DFT results

[r2SCAN meta-GGA] trigonal SrCaSi₄ in P3̄m1, (112̄0) slab, 5.9 Å thick: surface energy γ = 0.79 J m⁻²
[HSE06 hybrid DFT] tetragonal ZrPt₈ in I4/mmm, (110) slab, 11.9 Å thick (remark: doubtful: it includes the strain energy of another functional's geometry): surface energy γ = 1.85 J m⁻²
[HISS+SOC] orthorhombic ScTaCo₂Bi₂ in Pmn2₁, (100) slab, 8.6 Å thick (remark: doubtful: it includes the strain energy of another functional's geometry): surface energy γ = 1.63 J m⁻²
[DFT-LDA] Sc2MnFeCGe2 in Cm, (010) surface, 5.5 Å film (remark: doubtful: it includes the strain energy of another functional's geometry): surface energy γ = 2.50 J m⁻²
[MACE-MPA-0 (machine-learned potential)] orthorhombic Fe₃PtNi₂ in Pmma, (100) slab, 7.3 Å thick: surface energy γ = 2.25 J m⁻²
[EAM (force field)] tetragonal Pt₅Ag in P4/mmm, (110) slab, 7.8 Å thick: surface energy γ = 2.02 J m⁻²
[r2SCAN meta-GGA] tetragonal AgZnGa in I4mm, (100) slab, 12.1 Å thick: surface energy γ = 0.79 J m⁻²
[r²SCAN+rVV10] cubic TaWCr₂ in Fm3̄m, (110) slab, 6.4 Å thick: surface energy γ = 3.74 J m⁻²
[vdW-DF3-opt2] monoclinic Ba₃Zn₂Ge₄ in C2/m, (110) slab, 8.2 Å thick (remark: doubtful: it includes the strain energy of another functional's geometry): surface energy γ = 0.77 J m⁻²
[DFT-LDA] SrMg2SnSi in I4mm, (100) surface, 9.2 Å film: surface energy γ = 1.02 J m⁻²
[GGA-PBEsol] ZrTiSi in P4/nmm, (100) surface, 7.5 Å film: surface energy γ = 2.39 J m⁻²
[HSEsol] trigonal BaIrAlO₆ in P312, (112̄0) slab, 10.1 Å thick (remark: doubtful: it includes the strain energy of another functional's geometry): surface energy γ = 0.72 J m⁻²